{"formula": "reaction MoO2I2(g) + 2 NH3(g) → Mo(s) + N2(g) + 2 H2O(g) + 2 HI(g)", "xc": "RPBE//rev-vdW-DF2", "remark": "this method missed its lab check, putting depositions too far uphill", "ΔE_rxn (electronic) [eV]": 2.43, "reaction free energy at 200 °C with each gas at 1 bar [eV]": 0.89, "reaction free energy at 300 °C with each gas at 1 bar [eV]": 0.63, "reaction free energy at 400 °C with each gas at 1 bar [eV]": 0.37}
{"formula": "SiBCN glass (H atomic fraction 8%, model stoichiometry Si₂₈B₂₄N₅₄C₈H₁₀)", "case": "reaction Si-C + H2O → Si-OH + H-C of one molecule with one Si-C bond, at one 1.81 Å bond picked as typical, with the attacked Si bonded to 2 N and 2 C, and the leaving C to 2 B and 2 Si at angles of 81°, 104° and 132° to the bond", "xc": "PBE0-D3(BJ) on r2SCAN+rVV10 geometries", "remark": "barely checked against measurements; the glass is a bond-switching model; other bonds change too; this glass's gap and easiest reactions may be those of defects; probably about 0.2 eV too low, to judge by coupled cluster on molecules; the attacked bond doesn't fully break", "TS energy (relative to the isolated molecule and bare glass) [eV]": 2.29, "barrier to reaction from the molecule's energetically most favourable state beside the bond [eV]": 2.99}
{"formula": "SiC", "sg": "P63mc", "case": "P on Si's site at the stacking fault (4,1) on (0001), 4H polytype, Zhdanov numbers counted towards the Si face, charge +1, relative to its cubic site in the bulk on the polar fault's lower-energy side", "xc": "HSE06 on r2SCAN geometries (VASP)", "remark": "not checked against measurements; uncertain by about 0.005 eV from the potential step across the fault", "site energy at 0.3 Å from the fault center toward the cation face (cubic stacking) [eV]": 0.103, "E_site (cubic stacking, 2.2 Å from the fault midplane toward the anion face) [eV]": 0.035, "E_site (cubic stacking, 4.7 Å from the fault midplane toward the anion face) [eV]": -0.004}
{"formula": "orthorhombic Hf0.5Zr0.5O2 between TiN(111) electrodes with 5.6 more O per nm²", "case": "Ti atom (bonded to 1 H at 1.74 Å and 5 N at 2.14 to 2.20 Å; bonded to the added H; 2.3 Å into the electrode from the electrode's outer plane that the polarization points towards) at interstitial H (2.6 Å into the electrode from the electrode's outer plane that the polarization points towards) in a stack", "xc": "r2SCAN ΔSCF", "remark": "atoms' shifts narrowly missed their lab check; one small model of the interface; the oxide has a head-to-head domain wall", "ΔBE (Ti 2p, same atom, with defect minus without) [eV]": -0.05}
{"formula": "beta-gallium sesquioxide", "sg": "#12", "case": "Nᵢ, net spin 1 μB at charge 0 and 0 μB at charge -1, in a metastable form at charge -1", "xc": "DD-r2SCAN", "remark": "such barriers missed their lab check, and real ones can be far lower", "classical electron capture barrier at charge 0 from the configuration coordinate diagram [eV]": 0.05, "Marcus barrier for electron capture in charge state 0 [eV]": 0.04}
{"formula": "Si(100)-(2×1), with one Cl on each dimer atom versus amorphous SiO2 with 4.1 OH per nm²", "case": "initial uptake of SiCl4 with no inhibitor, precursor at 10 Pa", "xc": "transition-state theory on HSE06-D3(BJ)//r2SCAN+rVV10 (no better than guessing on published processes)", "remark": "r2SCAN+rVV10 missed its lab check on sticking probabilities; first steps on ideal surfaces, not a film's selectivity; one patch of a glass that a learned potential made; the reference surface relaxed to a lower form; the slab has a lower form; this approach missed its lab check on selectivity", "log₁₀[r_uptake(Cl-terminated Si)/r_uptake(SiO₂)] at 400 °C": -21.7}
{"formula": "gaseous SbOCl", "case": "name: chlorooxoantimony", "xc": "r2SCAN-D4//ωB97X-D3(BJ)", "remark": "not checked against measurements", "vertical ionisation energy (VIE) [eV]": 10.20, "ionization energy (adiabatic) [eV]": 9.88, "vertical electron affinity [eV]": 1.72, "adiabatic electron affinity [eV]": 1.98, "anion vertical detachment energy [eV]": 2.06}
{"formula": "gas-phase ion-pair formation e⁻ + SnF4(NCMe) → SnF4⁻ + MeCN⁺ + e⁻", "case": "NCMe: acetonitrile", "xc": "B2GP-PLYP-D3(BJ)//ωB97X-D3(BJ)", "remark": "not checked against measurements", "reaction threshold energy from thermochemistry at 0 K [eV]": 10.39}